formula & system & method & remark & result \\
\hline
interstitial O atom in the vicinity of the a-HfO$_2$/a-SiO$_2$ interface & 1.8 Å into the amorphous HfO2 from interface 2, bonded to 4 Hf at charge +2, bonded to 2 Hf + 1 Si at charge -2 & TASK & one site in one model; includes a wider rearrangement of the stack; the defect moves or rebonds away from this site; not converged with the cell's size; its depth differs with its charge; the same calculation in HSE06 missed its lab check & effective U for charge state -1 0.08 eV \\
gaseous SiH3(NMe2) & name: (dimethylamino)silane & binary-encounter-Bethe (BEB) theory on Hartree-Fock orbitals with an ωB97M-V threshold & not checked against measurements & electron-impact TICS at 70 eV 11.9 Å²; electron-impact TICS at 100 eV 11.5 Å²; electron-impact TICS at 200 eV 8.99 Å²; electron-impact TICS at 500 eV 5.20 Å²; electron-impact TICS at 1000 eV 3.13 Å² \\
the intermediate in the aqueous cleavage of the B-O bond of [B(OH)3-OSiH3]⁻ (a cluster model of borosilicate glass) by HF2⁻ & 3 further explicit waters, etchant at 1 mol/L, dissociative path; at this point: with the bond broken and nothing in its place & B3LYP-D4/C-PCM & continuum solvation is poor at so high a charge & r(B–O_leaving) 4.471 Å \\
the reaction MoH2Cp2* → MoH2(Cp)* + (Cp)* on Mo(110) precovered with 11.4 H per nm² & 1.75 nm² cell & harmonic transition-state theory on optB88-vdW//rev-vdW-DF2 & the same calculation in rev-vdW-DF2 missed its lab check on clean surfaces' barriers; an adsorbed state may be short-lived; may be too fast, as any rise to the separated fragments isn't counted & log10 k$_f$(200 °C) in s⁻¹ 12.1; log10 k$_f$(300 °C) in s⁻¹ 12.2; log10 k$_f$(400 °C) in s⁻¹ 12.2 \\